DFT results

We ran ωB97M-V/SMD//B3LYP-D4 on HOCl + GeH(OH)2(SiH3) → HCl + GeH(OH)2(OSiH3) (in water) (in pure water, 1 M undissociated molecules, continuum solvation only) (remark: checked against only a few measurements) and found that its reaction free energy at 25 °C is -369.7 kJ mol⁻¹ and its reaction energy (electronic, no ZPE or thermal corrections) is -374.8 kJ mol⁻¹.
We ran r²SCAN+rVV10 on 1T-TiS2 monolayer, free-standing, with one top-side S point vacancy and one Ca atom (at the top of the penetration barrier) and found that its sheet deformation energy is 4.15 eV.
We ran ωB97M-V//r²SCAN+rVV10 on the reaction O-H* + Sb(NMe2)3 → O-Sb(NMe2)2* + HNMe2 (first ligand exchange) on hydroxylated α-Al2O3(0001), with 15.3 bridging OH per nm² (1.37 nm² cell) (remark: r2SCAN+rVV10 missed its lab check on barriers) and found that its forward reaction barrier from the adsorbed state is 0.81 eV, its relative energy of the transition state (zero = separated reactants) is -0.14 eV and its reverse barrier from the adsorbed products is 0.39 eV.
We ran r²SCAN+rVV10//rev-vdW-DF2 on the reaction NiCp(NO)* → Ni(Cp)* + NO* on Al-terminated NiAl(100) (remark: this method puts whole depositions too far uphill; an adsorbate's ring lies on the surface, and has nearly left its metal) and found that its surface reaction energy ΔE, each adsorbate in its own cell is -1.72 eV.
When a defect pair of a vacant silicon site and interstitial oxygen in 4H-silicon carbide (k-type Si site, M = 1 μB (q = -1), M = 0 μB (q = -2), metastable structure at q = -1) is calculated with HSE06 + one-dimensional multiphonon theory (remark: the same atoms are lower as another defect; such values missed their lab check badly, and real capture can be far faster), the direct multiphonon-emission cross section for conduction-band electron capture at room temperature, q = -1 is 4.2e-17 cm², the direct multiphonon-emission cross section for conduction-band electron capture at 150 K, q = -1 is 1.2e-17 cm², the direct multiphonon-emission cross section for conduction-band electron capture at 450 K, q = -1 is 7.3e-17 cm², the electron trapping coefficient at room temperature via direct multiphonon emission, trap charge state -1 prior to capture is 8.2e-10 cm³/s and the activation energy of the electron capture cross-section near 300 K, charge state -1 is 0.04 eV.
When the precursor complex for gas-phase protolysis, Hf(N(CH3)2)4 + N2H4 → Hf(N(CH3)2)3(NH2NH) + HN(CH3)2 (2S+1 = 1) is calculated with ωB97M-V//ωB97X-D3(BJ) (remark: not checked against measurements), the enthalpy at 298 K with respect to the infinitely separated reactants is -58.7 kJ mol⁻¹.
We ran r²SCAN+rVV10//rev-vdW-DF2 on the splitting of surface-bound SiH2CH3 into surface-bound SiHCH3 and one hydrogen adatom on the nickel/silicon-terminated (010) face of NiSi (b the shortest axis, c the longest) (remark: not checked against measurements; a bond is so stretched that an adsorbate may be little more than its pieces) and found that its surface reaction energy ΔE, each adsorbate in its own cell is -0.67 eV.
We ran harmonic transition-state theory on RPBE//rev-vdW-DF2 on the surface reaction MoBr4_ad → MoBr3_ad + Br_ad on Si-terminated MoSi2(112) (tetragonal phase) in the presence of 7.3 coadsorbed H per nm² (1.24 nm² surface supercell) (remark: the surface itself rearranges; the layer rearranges into a higher form than its reference, and a lower one may exist; may be too fast, as any rise to the separated fragments isn't counted) and found that its log₁₀ of the forward rate constant k_f (s⁻¹) at 200 °C is 12.5, its log₁₀ of the forward rate constant k_f (s⁻¹) at 300 °C is 12.5, its log₁₀ of the forward rate constant k_f (s⁻¹) at 400 °C is 12.5 and its log10(s_r) at 300 °C, with s_r the reactive sticking coefficient without blocking by the layer is -7.0.
We ran r²SCAN on HSE06 geometries on Au on Zr's site in monoclinic ZrO2 in P21/c (charge +2, spin 1/2, about C1 symmetry, nucleus: Zr with 7 O at 2.03 to 2.28 Å, 2.17 Å from the atom with the most spin) (remark: the isotropic part lacks core polarization; in a test radical the isotropic part was over 25% off the all-electron value) and found that its ⁹¹Zr dipolar hyperfine term T (A∥ = a_iso + 2T) is -0.35 MHz.
We ran rev-vdW-DF2 on an ordered monolayer of the alkyne C12H5F17 (R-C≡CH → RCC* + ½ H2, R = 1H,1H,2H,2H-perfluorodecyl) on bare TiN(100) (3.2 molecules per nm², 2 per cell) and found that its gauche defect count of the molecular tails is 0 per cell, its average number of bonds to the surface is 1 per molecule and its mean bonding distance between carbon in the molecule and titanium in the surface is 2.09 Å.
We ran r2SCAN on an O atom (bonded to 3 In and 1 Zn; 3.51 Å from the defect) at an O vacancy holding two H (charge 0; as two H on metals; the missing O was bonded to 4 In; nearest metals In at 1.9 Å, In at 2.1 Å, In at 2.4 Å, In at 2.6 Å and In at 3.4 Å) in amorphous In-Zn oxide (In:Zn = 2:1) (remark: not checked against measurements; a learned potential made the glass; with the core hole its sign may differ) and found that its initial-state contribution to the O 1s binding energy shift from the average over O atoms in the defect-free film is -0.27 eV and its defect-induced initial-state shift in the O 1s binding energy of the same atom is -0.01 eV.
When CH3OH(a) → CH2OH(a) + H(a) on Ir(211) precovered with 1.6 hexafluoroacetylacetonato ligands/nm² (1.82 nm² cell, hfac: hexafluoroacetylacetonate) is calculated with harmonic transition-state theory on r²SCAN+rVV10//rev-vdW-DF2 (remark: the same calculation in rev-vdW-DF2 missed its lab check on clean surfaces' barriers), the log₁₀ of the forward rate constant k_f (s⁻¹) at 200 °C is 8.3, the log₁₀ of the forward rate constant k_f (s⁻¹) at 300 °C is 9.1, the log₁₀ of the forward rate constant k_f (s⁻¹) at 400 °C is 9.6 and the log10 of the reverse rate constant in s⁻¹ at 300 °C, per site at unit coverages is 3.0.
We ran transition-state theory with Eckart tunneling on PW6B95-D3(BJ)//ωB97X-D3(BJ) on the gas-phase abstraction Al(CH3CH(CH3)O)(CH3)2 + NH2 → Al(CH3CH(CH3)O)(CH2)(CH3) + NH3 (remark: overstated, as the saddle lies below the reactants) and found that its base-10 logarithm of the limiting high-pressure rate constant k_∞ in cm³ molecule⁻¹ s⁻¹ at 100 °C is -11.1, its base-10 logarithm of the limiting high-pressure rate constant k_∞ in cm³ molecule⁻¹ s⁻¹ at 200 °C is -11.7, its base-10 logarithm of the limiting high-pressure rate constant k_∞ in cm³ molecule⁻¹ s⁻¹ at 300 °C is -12.1 and its base-10 logarithm of the limiting high-pressure rate constant k_∞ in cm³ molecule⁻¹ s⁻¹ at 400 °C is -12.3.
We ran PBEsol ΔSCF on r²SCAN+rVV10 geometries on a surface Hf atom (bonded to 6 O, and to O of the adsorbate; 1.6 Å below the adsorbate-free surface's top heavy atom; one of 2 alike) beside the adsorbed product of the step O-H* + VO(OiPr)3 → O-VO(OiPr)2* + iPrOH on hydroxylated monoclinic HfO2(-111) surface (2.3 terminal OH/nm², 2.3 bridging OH/nm²) (coverage = 0.76/nm2) (remark: its lab check passed, but had no case like this; its calibration, in a metal, may not carry over; the product may have lower forms; less sure for a transition metal in a compound) and found that its Hf 4f7/2 BE (vs. E_vac of the adsorbate-free surface, one-point calibration to experiment) is 21.10 eV.
When diffusion of the Li_Ca-Va_Ca complex in fluorite calcium fluoride (path: the lowest for long-range travel, charge -3) is calculated with r2SCAN (remark: the pair may not be bound; a rival form or path lies close; not checked against measurements), the migration barrier at a hydrostatic volumetric strain of -1.5% is 1.802 eV, the migration barrier at a hydrostatic volumetric strain of +1.5% is 1.675 eV, the lowest migration barrier over all orientations under +2% biaxial strain in the (001) plane is 1.447 eV, the diffusion barrier for the most favourable orientation under uniaxial [110] loading, strain -1% is 1.679 eV and the diffusion barrier for the most favourable orientation under uniaxial [110] loading, strain +1% is 1.679 eV.
When ZrSSe/SnS2 heterobilayer (top/bottom) in AbC/AcB stacking, upper layer Se-Zr-S bottom to top (site letters run upward, cations lowercase and anions uppercase, layers constrained to equal in-plane lattice constants) is calculated with HSE06 on r²SCAN+rVV10 geometries (remark: not checked against measurements), the valence band edge E_v at the zone centre relative to the vacuum above the top surface is -6.338 eV, the share of the VBM partial charge density in layer 1 from the bottom is 0.00 %, the share of the VBM partial charge density in layer 2 from the bottom is 100 %, the E_CBM at M w.r.t. the vacuum above the top surface is -5.091 eV, the layer 1 contribution to the CBM (layers counted from the bottom) is 26 % and the layer 2 contribution to the CBM (layers counted from the bottom) is 74 %.
When antipolar orthorhombic Pbca Hf0.5Zr0.5O2 (epitaxial constraint: polar phase (101), biaxial strain 0%, orientation of lowest energy for this phase, 1 SQS, Hf16Zr16O64) is calculated with HSE06 on r²SCAN+rVV10 geometries (remark: not checked against measurements), the ΔE_HOMO relative to the polar Pca2_1 film, aligned at the anions is -0.11 eV and the conduction-band-minimum shift from the polar Pca21 film's value, anion-aligned is -0.18 eV.
We ran HSE06 on a defect pair of a calcium substitutional on gallium and a germanium substitutional on gallium in wurtzite gallium nitride in P63mc, no. 186 (most stable geometry for each charge state) (remark: its two charges lie on unlike sites or axes; not checked against measurements) and found that its donor level (+/0) above E_v is 0.19 eV, its pressure coefficient of ε(+1/0) − E_V is -3 meV/GPa and its pressure coefficient of E_C − ε(+1/0) is 41 meV/GPa.
We ran ωB97M-V/SMD//B3LYP-D4 on the aqueous cleavage of the Si-N bond of Si(NHSiH3)2(NH2)-NH2 (a cluster model of silicon nitride) by H2F3⁻ (3 further explicit waters, etchant at 1 mol/L, associative path) (remark: this method missed its lab check; the change with temperature is unreliable; another path, with a much lower barrier, may be taken instead; a deeper minimum may come first, from which it would be higher; ωB97M-V's Si-N barriers are far below those from measured etch rates) and found that its Gibbs free energy barrier at 80 °C (largest rise from the reactants or any preceding minimum) is 20.6 kJ mol⁻¹ and its log10 of the per-bond transition state theory rate in s⁻¹ at 80 °C in 1 M etchant is 9.8.
When an O atom (bonded to 1 In, 1 Ga and 1 Zn; 2.58 Å from the defect) at interstitial H (charge -1; as H on metal; nearest metals In at 1.9 Å, In at 2.0 Å, Zn at 2.7 Å, Ga at 2.9 Å and In at 3.4 Å) in amorphous In-Ga-Zn oxide (In:Ga:Zn = 3:1:1) is calculated with LAK on r²SCAN geometries (remark: such values missed their lab check; a learned potential made the glass; usually not the lowest form at this charge), the ¹⁷O QCC (C_Q) is 5.08 MHz.
We ran ωB97M-V//ωB97X-D3(BJ) on WHCl4 + H2 → WH2Cl3 + HCl (gas-phase protonolysis) (remark: this method missed its lab check on transition metals' reaction enthalpies; a structure keeps a stray imaginary mode; strong spin-orbit coupling is left out) and found that its reaction enthalpy ΔH_r (298 K) is 59.1 kJ mol⁻¹, its reaction free energy ΔG at 100 °C and 1 bar is 45.2 kJ mol⁻¹, its reaction free energy ΔG at 200 °C and 1 bar is 41.7 kJ mol⁻¹, its reaction free energy ΔG at 300 °C and 1 bar is 38.5 kJ mol⁻¹ and its reaction free energy ΔG at 400 °C and 1 bar is 35.3 kJ mol⁻¹.
We ran PBEsol on a 2-atom Co cluster adsorbed on Cl-passivated Si(100)-2×1, one Cl bonded to every dimer atom (lowest-energy configuration found, surface reaction allowed) (remark: the same calculation in r2SCAN+rVV10 missed its lab check; an atom lies within the surface; the lowest form lies wholly beneath the top layer; it reacts with the surface, and a lower structure may well be missing) and found that its energy released per atom when isolated adatoms aggregate into the cluster (positive if exothermic) is 0.06 eV, its formation energy per metal atom (reference: bulk metal) is 0.68 eV and its E_b/n relative to isolated gas-phase atoms (positive = bound) is 5.14 eV.
When the reaction O-As(NMe2)2* + H2O → O-As(NMe2)(OH)* + HNMe2 (co-reactant's ligand exchange; following O-H* + As(NMe2)3 → O-As(NMe2)2* + HNMe2; the grafted As is bonded to one O of the surface) on (101)-oriented alpha-cristobalite SiO2 with a silanol number of 4.9 OH/nm2 (all single silanols) (1.63 nm² surface cell) is calculated with r²SCAN+rVV10, the saddle-point distance R(As···O) of the bond formed in the reaction is 2.25 Å, the saddle-point distance R(H···O) of the bond formed in the reaction is 1.10 Å, the saddle-point distance R(H···N) of the bond formed in the reaction is 1.02 Å, the transition-state O-H bond length, shorter of the two bonds broken is 1.36 Å, the interatomic O-H distance at the TS for the longer of two bonds that break is 2.30 Å and the saddle-point distance R(As···N) of the bond broken in the reaction is 2.11 Å.
We ran r2SCAN on an In atom (bonded to 6 O; 3.69 Å from the defect) at interstitial H (charge +1; as a hydroxyl; nearest metals In at 2.6 Å, Ga at 2.6 Å, In at 2.7 Å, In at 3.1 Å and In at 3.2 Å) in In-Ga-Zn oxide (amorphous, 2:1:3 metal atomic ratio) (remark: not checked against measurements; a learned potential made the glass; includes a lasting rearrangement of the glass; without the cell's charged background, about 0.2 eV higher per unit of positive charge; with the core hole its sign may differ) and found that its initial-state contribution to the In 1s binding energy shift from the average over In atoms in the defect-free film is 0.17 eV and its defect-induced initial-state shift in the In 1s binding energy of the same atom is 0.22 eV.
When a rhodium substitutional on silicon in titanium silicon carbide (Ti3SiC2) in P63/mmc, no. 194 is calculated with r2SCAN (remark: not checked against measurements), the solution energy of Rh relative to bulk Rh and bulk Si is 0.14 eV.
When Cu segregated to the coincidence interface between Mo(110) and N-terminated wurtzite AlN(000-1) (one solute per 0.84 nm² of interface, lattice-matched at 6:5 surface cells with a 19.5° twist, mismatch strain of 1.4% and -0.6% taken up by AlN) is calculated with r2SCAN (remark: this method missed its lab check; an idealized interface, with no sites tried inside the AlN; includes a transfer of charge that parted faces wouldn't have), the change in ideal work of separation per segregant atom, Rice-Wang thermodynamic model, segregant on the AlN fracture surface (negative if embrittling) is -0.36 eV and the change in interfacial work of separation ΔW_sep per area, solute on the AlN side after fracture is -0.07 J m-2.
We ran HSE06 on a boron-on-nitrogen antisite in hexagonal boron nitride (at the measured lattice, charge +1, spin 1/2, about C1 symmetry, nucleus: B with 2 N at 1.41 to 1.44 Å and 1 B at 1.71 Å, 1.71 Å from the atom with the most spin) (remark: the state is in doubt) and found that its e²qQ/h for ¹¹B is 3.99 MHz, its asymmetry parameter η is 0.35, its Voronoi spin population of the atom is 0.135 electrons, its l = 0 projected spin population in the atom's PAW sphere is 0.019 electrons and its PAW-sphere p spin population of the atom is 0.087 electrons.
We ran LDA on r²SCAN+rVV10 geometries on an orthorhombic (Pca2_1) Hf0.5Zr0.5O2(001) ferroelectric capacitor with W(110) electrodes at zero bias (8 cation planes thick, ordered alloy, bcc W strained to fit the film, abrupt single-domain model, polarization counted from cubic fluorite, with Mg in place of all the outermost cations and 1 O removed for each outermost cation at its top interface, polarized away from the top interface) (remark: not checked against measurements; the film became distorted at an interface) and found that its electric field across the film thickness (negative when opposing the polarisation) is -4.0 MV/cm.
When the reaction SiH3CH3* → CH3* + SiH3* on Si-terminated tetragonal WSi2(112) precovered with 16.9 F per nm² (1.24 nm² cell) is calculated with harmonic transition-state theory on optB88-vdW//rev-vdW-DF2 (remark: the same calculation in rev-vdW-DF2 missed its lab check on clean surfaces' barriers; the layer has a lower arrangement that the search missed; the barrier may be too high, as the path starts above the reactants' lowest state; the surface itself rearranges; counts from the reactant's rearranged layer; the top may be too high, as its layer is in a higher form than the reactant's; may include a further rebuilding of the surface; only an estimate, as no saddle converged), the log10(s_r) at 300 °C, with s_r the reactive sticking coefficient without blocking by the layer is -51.3.
We ran LC-ωPBE-D3(BJ)/SMD//B3LYP-D4 on the aqueous cleavage of the Si-O bond of Si(NH2)3-OSiH3 (a cluster model of silicon oxynitride) by HO2⁻ (keeping its O-O bond) (3 further explicit waters, etchant at 1 mol/L, associative path) (remark: this method missed its lab check) and found that its relative Gibbs energy of the pre-reactive complex (25 °C, separated reactants as zero) is 16.0 kJ mol⁻¹, its ΔG_TS1 referenced to the separate reactants (Si–O bond making and H transfer, T = 25 °C) is 53.7 kJ mol⁻¹, its Gibbs free energy at 25 °C of adduct intermediate Int1 referenced to the infinitely separated reactants is 13.0 kJ mol⁻¹, its G(TS2) − G(separated reactants) for H transfer at 25 °C is 20.4 kJ mol⁻¹, its free energy of intermediate 2 (an adduct) with respect to the isolated reactants at 25 °C is -11.8 kJ mol⁻¹ and its TS3 free energy referenced to the free reactants (Si-O bond making, 25 °C) is 53.2 kJ mol⁻¹.
We ran optB86b-vdW on HfSSe(S-Hf-Se)/SnS2 in AbC AbC stacking, HfSSe on top and its atoms listed from the bottom (site letters run upward, cations lowercase and anions uppercase, layers constrained to equal in-plane lattice constants) (remark: not checked against measurements) and found that its valence band maximum with respect to the top-surface vacuum level is -5.875 eV and its conduction band minimum relative to the top vacuum level is -5.394 eV.
We ran r2SCAN on a defect pair of a carbon substitutional on phosphorus and a tin substitutional on indium in zinc blende indium phosphide in F-43m, no. 216 (charge 0, C3v symmetry, local vibrational mode: the highest of 2, mainly a stretch of Sn-C) and found that its harmonic isotope shift ν(¹³C) − ν(¹²C) for substitution of the defect C atom is -20.0 cm-1.